Calculated properties

Q: What does MACE-MPA-0 (machine-learned potential) give for NbMg in Pm-3m (remark: doubtful: the cell is unstable against strain in DFT)?
A: The stiffness matrix element C11 is 64.08 GPa, the stiffness matrix element C12 is 129.3 GPa and the stiffness matrix element C44 is 105.9 GPa.

Task: estimate the r2SCAN result for HfNb3S8 in P-3m1.
Answer: density of states within about 0.4 eV of the Fermi energy 0.431 states/eV per atom

Task: estimate the PBE result for Mg5Cd2O7 in C2/m.
Answer: computed band-gap energy 1.68 eV

Q: What does PBEsol give for RbCu4Te3 in P4/mmm (+4.5% biaxial strain in the (001) plane)?
A: The volume is 23.5 Å³/atom.

Task: estimate the PBE result for BiSi2NbO8 in I-4m2.
Answer: a 6.878 angstrom, unit-cell parameter c 6.010 angstrom, mass density 5.678 g/cm^3, mean NN distance 1.747 angstrom, shortest O–X distance (X in the first shell) 1.638 angstrom and maximum distance from O to its first-shell neighbors 1.661 angstrom

Q: What does PBEsol give for HgB2CSn in Pmn2_1?
A: The density of states within about 0.2 eV of the Fermi energy is 0.271 states/eV per atom.

Task: estimate the LDA result for Cu2CdO4 in Fd-3m.
Answer: enthalpy of formation -0.83 eV/atom

Task: estimate the PBE+D3 result for ordered InP0.5As0.5 in P-4m2.
Answer: volume 27.6 Å³/atom